Calculated properties

compound & space group & case & theory & remark & result \\
\hline
a-Ta2O5 slab with 4.7 surface OH per nm² & - & reaction O-H* + Si(nPr)(OMe)3 → O-Si(nPr)(OMe)2* + MeOH (Si(nPr)(OMe)3 = trimethoxy(propyl)silane), 1.27 nm² cell, gas at 10 Pa & transition-state theory on rev-vdW-DF2//r2SCAN+rVV10 & this method missed its lab check on sticking probabilities; one patch of a glass that a learned potential made; other bonds change too; the saddle may be that of another motion; the slab has a lower form & lg(k_rev/s⁻¹), T = 250 °C -2.4 \\
silicon (100) surface in the 2×1 reconstruction with one hydrogen atom bonded to each dimer atom & - & Cl atom (bonded to Ta; Cl-Ta 2.25 Å) of intact adsorbed TaCl5, coverage 0.85 per nm² & PBEsol ΔSCF on r2SCAN+rVV10 geometries & its lab check passed, but had no case like this & Cl 2p3/2 binding energy (referenced to the vacuum level of the adsorbate-free surface, calibrated to one measured line) 204.49 eV \\
unimolecular decomposition of the isolated LaCl3(C2H4) cation to LaCl3 + C2H4⁺ & - & - & ωB97M-V//ωB97X-D3(BJ) & not checked against measurements & ΔE_diss(0 K) 1.34 eV \\
Mo & Im-3m, cubic & unsupported 0.18-nm-thick nanosheet with (111) faces, made, 2 atomic layers, 300 K, current along [1-21] & PBEsol on rescaled r2SCAN geometries & not checked against measurements; gapped, so only thermal carriers conduct and the value is very unsure & ballistic electrical conductance per unit transverse length 0.000 G₀/nm; area-normalized ballistic conductance 0.000 ×10¹⁵ S/m²; ballistic conductance per unit area normalised by its bulk value 0.000; ratio of electrical conductivity to that of the bulk for a common constant relaxation time 0.000 \\
gas-phase dissociation GaCl2(NMe2) → GaCl2 + NMe2 & - & - & CCSD(T)//ωB97X-D3(BJ) & not checked against measurements & 0 K bond dissociation energy 3.33 eV \\
amorphous MoO3, OH coverage 4.1 nm⁻² (native MoOx model) & - & reaction Hf(NMe2)4 → Hf(NMe2)3* + NMe2* (Hf(NMe2)4 = tetrakis(dimethylamido)hafnium) at a full inhibitor layer of acetic acid (bound by AcOH + OH* → C2H3O2* + H2O; 4.1 per nm²), less one molecule per cell,, 1.46 nm² cell & HSE06-D3(BJ)//r2SCAN+rVV10 & not checked against measurements; a structure isn't fully relaxed; from a constrained structure, not a true saddle; one patch of a glass that a learned potential made; the reference layer relaxed to a lower form & apparent activation energy relative to the separated reactants -1.37 eV; ΔE_TS, inhibited minus uninhibited surface, each at its best site -0.56 eV \\
SiO2 on the Si3N4 substrate & - & N atom (bonded to 3 Si at 1.69 to 1.75 Å; 2.7 Å from the defect's centre; 6.5 Å into the amorphous Si3N4 from the interface) at an N vacancy (charge -2; spin moment 1 μB; 4.6 Å into the amorphous Si3N4 from the interface) in a stack & HSE06 & one small model of the interface; atoms move off their sites & ground-state IAO charge of N -1.19 e \\
amorphous Al2O3 with 7.2 OH per nm², carrying the product of MoF6 → MoF5* + F* (with one of the surface's O pulled off it and onto the Mo in the product's settled form, so that the unit has no bond to the surface) & - & reaction MoOF5* + H2 → MoHF5(OH)*, 1.11 nm² cell & r2SCAN+rVV10 & one patch of a glass that a learned potential made; the precursor's own reaction is doubtful; the slab has a lower form & Bader charge on the reacting O atom in the transition state -0.85 e; Bader charge on the reacting Mo atom in the transition state 2.97 e \\
gas-phase ion-pair formation e⁻ + ZrCp(OH) → ZrCp⁺ + OH⁻ + e⁻ & - & - & B2GP-PLYP-D3(BJ)//ωB97X-D3(BJ) & not checked against measurements & minimum energy thermochemically required for the reaction at 0 K 9.41 eV \\
Zn-Zr co-doped wurtzite GaN with 12.5% Zn and 12.5% Zr on the cation sites & - & stress-free, one quasi-random Ga36Zn6Zr6N48 cell, uniform polarization reversal through the layered hexagonal structure & HSE06 on r2SCAN+rVV10 geometries & - & theoretical band gap (at the transition state) 2.23 eV \\
W & Im-3m, cubic & unsupported 2.24-nm-thick nanosheet with (110) faces, made, 10 atomic layers & PBEsol + non-self-consistent spin-orbit coupling on rescaled r2SCAN geometries & - & DOS at E_F 0.532 states/(eV atom) \\
In(NMe2)3 adsorbed on bare amorphous InGaZnO4 & - & coverage 0.86 per nm², intact & ωB97M-V//r2SCAN+rVV10 & not checked against measurements; one small patch, and a learned potential made the glass; counts from the monomer, though the vapour can be largely dimers & energy of adsorption, negative when adsorption is favorable -4.73 eV \\
amorphous In-Ga-Zn oxide (In:Ga:Zn = 1:3:6) & - & O atom (bonded to 1 In, 1 Ga and 1 Zn; 2.97 Å from the defect) at an O vacancy holding two H (charge 0; as two H on metals; the missing O was bonded to 1 In, 1 Ga and 2 Zn; nearest metals Ga at 1.8 Å, Zn at 1.8 Å, Zn at 2.5 Å, In at 2.9 Å and Zn at 3.5 Å) & LAK on r2SCAN geometries & such values missed their lab check; a learned potential made the glass; includes a lasting rearrangement of the glass & ¹⁷O C_Q 3.89 MHz \\
trimethylgallium adsorbed on clean GaN(10-10) & - & coverage 1.01 per nm², intact & r2SCAN+rVV10 & at best metastable, as a reacted form is lower in r2SCAN+rVV10 & distortion energy of the surface on adsorption 0.16 eV; distortion energy of the adsorbate, E_dist,ads 0.56 eV; adsorbate-slab interaction energy, excluding deformation energies -2.40 eV; nonlocal correlation contribution to the adsorption energy (dispersion) -0.47 eV \\
near-interface Si dangling bond with three Si back-bonds at Al2O3/Si(001) & - & 0.9 Å into the Si from interface 1, the upper (001) face of Si against Al2O3, total charge 0, reaction: Si• + HF → Si-F + H & r2SCAN & one path at one site in one model; the released atom ends up bonded, not free; not checked against measurements & final-state energy relative to the isolated neutral dangling bond and gas-phase HF -0.30 eV; reaction energy from isolated reactants to isolated products 0.60 eV \\
gaseous SiOBr & - & name: bromooxosilicon & r2SCAN-D4//ωB97X-D3(BJ) & not checked against measurements & VIE 10.02 eV; vertical EA 2.44 eV; electron affinity (adiabatic) 3.02 eV; vertical detachment energy (VDE) of the anion 3.48 eV \\